According to LDA, In$_2$CuIrSn$_2$ (11$\bar{2}$0) (space group R$\bar{3}$m, #166) (6.7 Å slab) has a surface energy of 0.9 J/m2. According to SevenNet-l3i5 (machine-learned potential), RhPb$_2$ (101) (space group I4/mcm, #140) (6.7 Å slab) has a surface energy of 0.5 J/m2. At the r²SCAN level, the (11-20) surface of InGaAsSb (space group R3m) (8.5 Å film) shows a surface energy of 0.4 J/m2. At the PBE+D3(BJ) level, InGaSbBi (11$\bar{2}$0) (space group R3m, #160) (9.1 Å slab) (remark: doubtful: it includes the strain energy of another functional's geometry) shows a surface energy of 0.5 J/m2. According to AM05, the (001) surface of rock-salt RbF (space group Fm-3m) (8.6 Å film) has a surface energy of 0.2 J/m2. At the SevenNet-0 (machine-learned potential) level, the (101) surface of SrNi2As2 (space group I4/mmm) (3.9 Å film) shows a surface energy of 0.6 J/m2. According to rev-vdW-DF2, tetragonal tungsten disilicide (001) (11.7 Å slab) (remark: doubtful: it includes the strain energy of another functional's geometry) has a surface energy of 2.7 J/m2. At the r2SCAN+D3(BJ) level, MgHgSe$_2$ (11$\bar{2}$0) (space group R3m, #160) (8.6 Å slab) (remark: doubtful: it includes the strain energy of another functional's geometry) shows a surface energy of 0.5 J/m2. According to PBE+D3(BJ), Al$_2$GeSiO$_7$ (010) (space group Cm, #8) (7.9 Å slab) (remark: doubtful: it includes the strain energy of another functional's geometry) has a surface energy of 1.8 J/m2. According to PET-OMAD-S (machine-learned potential), Ga$_2$PAs (11$\bar{2}$0) (space group P3m1, #156) (7.8 Å slab) has a surface energy of 0.7 J/m2. At the PBE level, CoNi$_2$Al$_3$ (110) (space group P4/mmm, #123) (8.0 Å slab) (remark: doubtful: it includes the strain energy of another functional's geometry) shows a surface energy of 1.7 J/m2. At the Stillinger-Weber (force field) level, Zn$_5$S$_2$Se$_2$Te (100) (space group I$\bar{4}$m2, #119) (8.1 Å slab) shows a surface energy of 0.9 J/m2.